Calculations on O interstitial defect in amorphous InGaZnO₄ (at a site where it rests at charge 0 as a peroxide ion, with O bonded to Zn at 1.97 Å, Zn at 2.02 Å, In at 2.52 Å, and O bonded to Ga at 1.92 Å, In at 2.23 Å) with HISS (remark: a learned potential made the glass; not checked against measurements, and a related check on crystals missed; a single hole may be bound too weakly; one site in one model; a lower form of another sort isn't counted) yield an effective electron correlation energy (U) of -1.11 eV.